Calculated properties

RPA@r2SCAN gives monoclinic AgInGeTe2S2 in No. 5 (remark: doubtful: it includes the strain energy of another functional's geometry) an enthalpy of formation of -0.4 eV per atom.
DFT-LDA gives rhombohedral Si2S3 in No. 166 a mean density of states in a window of roughly ±0.2 eV centred on EF of 0.191 states/eV per atom.